{"formula": "LaRuGe", "sg": "P4/nmm", "xc": "PBE", "ρ_calc [g/cc]": 7.74, "decomposition energy ΔEd (compound minus competing phases) [meV/atom]": -28, "cohesive energy (E_coh) [eV atom⁻¹]": 5.58, "DOS at EF [per eV per atom]": 0.84}
{"formula": "half-Heusler MgNiSb", "sg": "F-43m", "xc": "r2SCAN", "net spin moment [μ_B/atom]": 0.00}
{"formula": "La5Ni2Ir3", "sg": "Immm", "xc": "PBEsol", "net spin moment [μ_B/atom]": 0.00}
{"formula": "CsAlO2", "sg": "Fd-3m", "xc": "r2SCAN", "ρ_calc [g/cc]": 4.75, "decomposition energy ΔEd (compound minus competing phases) [meV/atom]": -162, "cohesive energy (E_coh) [eV atom⁻¹]": 5.26}